DFT results

Within rev-vdW-DF2, pseudomorphic Cu on Rh(110) (remark: the same calculation in r2SCAN+rVV10 missed its lab check on wetting) is found to have a per-atom energy of deposited monolayer 1 relative to the unstrained bulk metal (negative if the film wets the substrate) of -0.41 eV, an incremental formation energy per atom of layer 2 vs. unstrained bulk metal of -0.05 eV, an incremental formation energy per atom of layer 3 vs. unstrained bulk metal of 0.05 eV, a change in surface free energy from the first ML at 0 K, with the metal chemical potential set to the bulk metal of -0.64 J m-2, an adsorption energy per atom of the first monolayer, free-atom reference (positive = exothermic) of 4.01 eV and an energy of the substrate-capped first monolayer relative to the uncapped overlayer, per film atom of 0.62 eV.

pseudomorphic Ru on Mg(0001) was studied in GGA-PBEsol (remark: the same calculation in r2SCAN+rVV10 missed its lab check on wetting), where its per-atom energy of deposited monolayer 1 relative to the unstrained bulk metal (negative if the film wets the substrate) equals 2.35 eV, its incremental formation energy per atom of layer 2 vs. unstrained bulk metal equals 0.65 eV, its incremental formation energy per atom of layer 3 vs. unstrained bulk metal equals 0.77 eV, its change in surface free energy from the first ML at 0 K, with the metal chemical potential set to the bulk metal equals 4.31 J m-2, its adsorption energy per atom of the first monolayer, free-atom reference (positive = exothermic) equals 5.42 eV and its energy of the substrate-capped first monolayer relative to the uncapped overlayer, per film atom equals -1.44 eV.

Within rev-vdW-DF2, pseudomorphic Mo/MgO(100) with a clean substrate surface (remark: the same calculation in r2SCAN+rVV10 missed its lab check on wetting) is found to have a per-atom energy of deposited monolayer 1 relative to the unstrained bulk metal (negative if the film wets the substrate) of 2.97 eV, an incremental formation energy per atom of layer 2 vs. unstrained bulk metal of -0.19 eV, an incremental formation energy per atom of layer 3 vs. unstrained bulk metal of 0.36 eV, a change in surface free energy from the first ML at 0 K, with the metal chemical potential set to the bulk metal of 5.41 J m-2 and an adsorption energy per atom of the first monolayer, free-atom reference (positive = exothermic) of 3.79 eV.

Within rev-vdW-DF2, a pseudomorphic Nb overlayer on Rh(100) (remark: the same calculation in r2SCAN+rVV10 missed its lab check on wetting) is found to have a per-atom energy of deposited monolayer 1 relative to the unstrained bulk metal (negative if the film wets the substrate) of -0.21 eV, an incremental formation energy per atom of layer 2 vs. unstrained bulk metal of -0.13 eV, an incremental formation energy per atom of layer 3 vs. unstrained bulk metal of 0.22 eV, a change in surface free energy from the first ML at 0 K, with the metal chemical potential set to the bulk metal of -0.47 J m-2 and an energy of the substrate-capped first monolayer relative to the uncapped overlayer, per film atom of -0.87 eV.

Within rev-vdW-DF2, pseudomorphic Ni on bare θ-TaN(0001), ending in Ta (remark: the same calculation in r2SCAN+rVV10 missed its lab check on wetting) is found to have a per-atom energy of deposited monolayer 1 relative to the unstrained bulk metal (negative if the film wets the substrate) of -0.54 eV, an incremental formation energy per atom of layer 2 vs. unstrained bulk metal of 0.67 eV, an incremental formation energy per atom of layer 3 vs. unstrained bulk metal of 0.42 eV and a change in surface free energy from the first ML at 0 K, with the metal chemical potential set to the bulk metal of -1.16 J m-2.

pseudomorphic Cu on Ni(100) was studied in RPBE (remark: the same calculation in r2SCAN+rVV10 missed its lab check on wetting), where its per-atom energy of deposited monolayer 1 relative to the unstrained bulk metal (negative if the film wets the substrate) equals -0.23 eV, its incremental formation energy per atom of layer 2 vs. unstrained bulk metal equals 0.01 eV, its incremental formation energy per atom of layer 3 vs. unstrained bulk metal equals 0.00 eV, its change in surface free energy from the first ML at 0 K, with the metal chemical potential set to the bulk metal equals -0.58 J m-2, its adsorption energy per atom of the first monolayer, free-atom reference (positive = exothermic) equals 3.27 eV and its energy of the substrate-capped first monolayer relative to the uncapped overlayer, per film atom equals 0.40 eV.

Within r2SCAN+rVV10, a pseudomorphic Ir overlayer on V(100) (remark: this method missed its lab check on wetting; the slab's magnetism may be an artefact) is found to have a per-atom energy of deposited monolayer 1 relative to the unstrained bulk metal (negative if the film wets the substrate) of -1.12 eV, an incremental formation energy per atom of layer 2 vs. unstrained bulk metal of 1.27 eV, an incremental formation energy per atom of layer 3 vs. unstrained bulk metal of 0.12 eV, a change in surface free energy from the first ML at 0 K, with the metal chemical potential set to the bulk metal of -2.03 J m-2, an adsorption energy per atom of the first monolayer, free-atom reference (positive = exothermic) of 8.70 eV and an energy of the substrate-capped first monolayer relative to the uncapped overlayer, per film atom of -0.22 eV.

a pseudomorphic Zn overlayer on Ag(111) was studied in r2SCAN+rVV10 (remark: this method missed its lab check on wetting), where its per-atom energy of deposited monolayer 1 relative to the unstrained bulk metal (negative if the film wets the substrate) equals 0.02 eV, its incremental formation energy per atom of layer 2 vs. unstrained bulk metal equals -0.02 eV, its incremental formation energy per atom of layer 3 vs. unstrained bulk metal equals 0.01 eV, its change in surface free energy from the first ML at 0 K, with the metal chemical potential set to the bulk metal equals 0.05 J m-2, its adsorption energy per atom of the first monolayer, free-atom reference (positive = exothermic) equals 1.66 eV and its energy of the substrate-capped first monolayer relative to the uncapped overlayer, per film atom equals -0.04 eV.

a pseudomorphic Co overlayer on Pt(111) was studied in GGA-PBEsol (remark: the same calculation in r2SCAN+rVV10 missed its lab check on wetting), where its per-atom energy of deposited monolayer 1 relative to the unstrained bulk metal (negative if the film wets the substrate) equals 0.47 eV, its incremental formation energy per atom of layer 2 vs. unstrained bulk metal equals 0.12 eV, its incremental formation energy per atom of layer 3 vs. unstrained bulk metal equals 0.37 eV, its change in surface free energy from the first ML at 0 K, with the metal chemical potential set to the bulk metal equals 1.13 J m-2, its adsorption energy per atom of the first monolayer, free-atom reference (positive = exothermic) equals 5.35 eV and its energy of the substrate-capped first monolayer relative to the uncapped overlayer, per film atom equals -0.72 eV.

Within RPBE, a pseudomorphic Co overlayer on Fe(110) (remark: the same calculation in r2SCAN+rVV10 missed its lab check on wetting) is found to have a per-atom energy of deposited monolayer 1 relative to the unstrained bulk metal (negative if the film wets the substrate) of -0.13 eV, a change in surface free energy from the first ML at 0 K, with the metal chemical potential set to the bulk metal of -0.37 J m-2, an adsorption energy per atom of the first monolayer, free-atom reference (positive = exothermic) of 4.48 eV and an energy of the substrate-capped first monolayer relative to the uncapped overlayer, per film atom of 0.03 eV.

Within RPBE, pseudomorphic nickel on face-centred cubic cobalt (111) (remark: the same calculation in r2SCAN+rVV10 missed its lab check on wetting) is found to have a per-atom energy of deposited monolayer 1 relative to the unstrained bulk metal (negative if the film wets the substrate) of -0.12 eV, an incremental formation energy per atom of layer 2 vs. unstrained bulk metal of 0.03 eV, an incremental formation energy per atom of layer 3 vs. unstrained bulk metal of 0.01 eV, a change in surface free energy from the first ML at 0 K, with the metal chemical potential set to the bulk metal of -0.34 J m-2, an adsorption energy per atom of the first monolayer, free-atom reference (positive = exothermic) of 4.25 eV and an energy of the substrate-capped first monolayer relative to the uncapped overlayer, per film atom of 0.17 eV.

pseudomorphic Ag on Mg(0001) was studied in GGA-PBEsol (remark: the same calculation in r2SCAN+rVV10 missed its lab check on wetting), where its per-atom energy of deposited monolayer 1 relative to the unstrained bulk metal (negative if the film wets the substrate) equals 0.14 eV, its incremental formation energy per atom of layer 2 vs. unstrained bulk metal equals 0.16 eV, its incremental formation energy per atom of layer 3 vs. unstrained bulk metal equals 0.13 eV, its change in surface free energy from the first ML at 0 K, with the metal chemical potential set to the bulk metal equals 0.26 J m-2, its adsorption energy per atom of the first monolayer, free-atom reference (positive = exothermic) equals 2.95 eV and its energy of the substrate-capped first monolayer relative to the uncapped overlayer, per film atom equals -0.32 eV.

Within GGA-PBEsol, pseudomorphic V/TiC(100) with a clean substrate surface (remark: the same calculation in r2SCAN+rVV10 missed its lab check on wetting) is found to have a per-atom energy of deposited monolayer 1 relative to the unstrained bulk metal (negative if the film wets the substrate) of 1.05 eV, an incremental formation energy per atom of layer 2 vs. unstrained bulk metal of -0.39 eV, an incremental formation energy per atom of layer 3 vs. unstrained bulk metal of -0.21 eV and a change in surface free energy from the first ML at 0 K, with the metal chemical potential set to the bulk metal of 1.80 J m-2.

a pseudomorphic Co overlayer on Ir(100) was studied in r2SCAN+rVV10 (remark: this method missed its lab check on wetting; the reference is hcp Co, though this method puts fcc lower), where its per-atom energy of deposited monolayer 1 relative to the unstrained bulk metal (negative if the film wets the substrate) equals -0.29 eV, its incremental formation energy per atom of layer 2 vs. unstrained bulk metal equals 0.09 eV, its incremental formation energy per atom of layer 3 vs. unstrained bulk metal equals -0.05 eV and its change in surface free energy from the first ML at 0 K, with the metal chemical potential set to the bulk metal equals -0.64 J m-2.

Within RPBE, pseudomorphic Re on Nb(110) (remark: the same calculation in r2SCAN+rVV10 missed its lab check on wetting) is found to have a per-atom energy of deposited monolayer 1 relative to the unstrained bulk metal (negative if the film wets the substrate) of 0.26 eV, an incremental formation energy per atom of layer 2 vs. unstrained bulk metal of 0.59 eV, an incremental formation energy per atom of layer 3 vs. unstrained bulk metal of 0.17 eV, a change in surface free energy from the first ML at 0 K, with the metal chemical potential set to the bulk metal of 0.54 J m-2, an adsorption energy per atom of the first monolayer, free-atom reference (positive = exothermic) of 6.78 eV and an energy of the substrate-capped first monolayer relative to the uncapped overlayer, per film atom of -0.44 eV.

Within rev-vdW-DF2, a pseudomorphic V overlayer on Au(110) (remark: the same calculation in r2SCAN+rVV10 missed its lab check on wetting) is found to have a per-atom energy of deposited monolayer 1 relative to the unstrained bulk metal (negative if the film wets the substrate) of 0.96 eV, a change in surface free energy from the first ML at 0 K, with the metal chemical potential set to the bulk metal of 1.27 J m-2 and an energy of the substrate-capped first monolayer relative to the uncapped overlayer, per film atom of -0.51 eV.

pseudomorphic Ta on a WS2 monolayer was studied in r2SCAN+rVV10 (remark: this method missed its lab check on wetting), where its per-atom energy of deposited monolayer 1 relative to the unstrained bulk metal (negative if the film wets the substrate) equals 2.28 eV, its incremental formation energy per atom of layer 2 vs. unstrained bulk metal equals -0.03 eV, its incremental formation energy per atom of layer 3 vs. unstrained bulk metal equals 0.15 eV, its change in surface free energy from the first ML at 0 K, with the metal chemical potential set to the bulk metal equals 4.19 J m-2 and its adsorption energy per atom of the first monolayer, free-atom reference (positive = exothermic) equals 6.03 eV.

Within rev-vdW-DF2, a pseudomorphic Mo overlayer on Nb(110) (remark: the same calculation in r2SCAN+rVV10 missed its lab check on wetting) is found to have a per-atom energy of deposited monolayer 1 relative to the unstrained bulk metal (negative if the film wets the substrate) of 0.27 eV, an incremental formation energy per atom of layer 2 vs. unstrained bulk metal of 0.05 eV, an incremental formation energy per atom of layer 3 vs. unstrained bulk metal of 0.08 eV, a change in surface free energy from the first ML at 0 K, with the metal chemical potential set to the bulk metal of 0.57 J m-2, an adsorption energy per atom of the first monolayer, free-atom reference (positive = exothermic) of 6.49 eV and an energy of the substrate-capped first monolayer relative to the uncapped overlayer, per film atom of -0.33 eV.

pseudomorphic Zn on Au(110) was studied in r2SCAN+rVV10 (remark: this method missed its lab check on wetting; includes a change of the substrate itself; a form with a torn or sheared substrate is lower), where its per-atom energy of deposited monolayer 1 relative to the unstrained bulk metal (negative if the film wets the substrate) equals -0.56 eV, its change in surface free energy from the first ML at 0 K, with the metal chemical potential set to the bulk metal equals -0.75 J m-2, its adsorption energy per atom of the first monolayer, free-atom reference (positive = exothermic) equals 2.24 eV and its energy of the substrate-capped first monolayer relative to the uncapped overlayer, per film atom equals 0.03 eV.

Within RPBE, pseudomorphic Pt on bare θ-TaN(0001), ending in Ta (remark: the same calculation in r2SCAN+rVV10 missed its lab check on wetting) is found to have a per-atom energy of deposited monolayer 1 relative to the unstrained bulk metal (negative if the film wets the substrate) of -1.49 eV, an incremental formation energy per atom of layer 2 vs. unstrained bulk metal of 0.03 eV, an incremental formation energy per atom of layer 3 vs. unstrained bulk metal of 0.25 eV, a change in surface free energy from the first ML at 0 K, with the metal chemical potential set to the bulk metal of -3.21 J m-2 and an adsorption energy per atom of the first monolayer, free-atom reference (positive = exothermic) of 6.32 eV.

Within RPBE, a pseudomorphic Au overlayer on Nb(110) (remark: the same calculation in r2SCAN+rVV10 missed its lab check on wetting) is found to have a per-atom energy of deposited monolayer 1 relative to the unstrained bulk metal (negative if the film wets the substrate) of -0.80 eV, an incremental formation energy per atom of layer 2 vs. unstrained bulk metal of -0.11 eV, an incremental formation energy per atom of layer 3 vs. unstrained bulk metal of 0.06 eV, a change in surface free energy from the first ML at 0 K, with the metal chemical potential set to the bulk metal of -1.64 J m-2, an adsorption energy per atom of the first monolayer, free-atom reference (positive = exothermic) of 3.26 eV and an energy of the substrate-capped first monolayer relative to the uncapped overlayer, per film atom of 1.00 eV.

Within rev-vdW-DF2, pseudomorphic Os/TaC(100) with a clean substrate surface (remark: the same calculation in r2SCAN+rVV10 missed its lab check on wetting) is found to have a per-atom energy of deposited monolayer 1 relative to the unstrained bulk metal (negative if the film wets the substrate) of 1.71 eV, an incremental formation energy per atom of layer 2 vs. unstrained bulk metal of 0.49 eV, an incremental formation energy per atom of layer 3 vs. unstrained bulk metal of 0.68 eV, a change in surface free energy from the first ML at 0 K, with the metal chemical potential set to the bulk metal of 2.76 J m-2 and an adsorption energy per atom of the first monolayer, free-atom reference (positive = exothermic) of 7.00 eV.

Within r2SCAN+rVV10, a pseudomorphic Au overlayer on W(110) (remark: this method missed its lab check on wetting) is found to have a per-atom energy of deposited monolayer 1 relative to the unstrained bulk metal (negative if the film wets the substrate) of -0.58 eV, an incremental formation energy per atom of layer 2 vs. unstrained bulk metal of -0.09 eV, an incremental formation energy per atom of layer 3 vs. unstrained bulk metal of 0.03 eV, a change in surface free energy from the first ML at 0 K, with the metal chemical potential set to the bulk metal of -1.32 J m-2, an adsorption energy per atom of the first monolayer, free-atom reference (positive = exothermic) of 4.40 eV and an energy of the substrate-capped first monolayer relative to the uncapped overlayer, per film atom of 1.73 eV.

Within GGA-PBEsol, a pseudomorphic W overlayer on Pt(111) (remark: the same calculation in r2SCAN+rVV10 missed its lab check on wetting) is found to have a per-atom energy of deposited monolayer 1 relative to the unstrained bulk metal (negative if the film wets the substrate) of 0.40 eV, an incremental formation energy per atom of layer 2 vs. unstrained bulk metal of 0.30 eV, an incremental formation energy per atom of layer 3 vs. unstrained bulk metal of 0.38 eV, a change in surface free energy from the first ML at 0 K, with the metal chemical potential set to the bulk metal of 0.96 J m-2, an adsorption energy per atom of the first monolayer, free-atom reference (positive = exothermic) of 8.74 eV and an energy of the substrate-capped first monolayer relative to the uncapped overlayer, per film atom of -1.12 eV.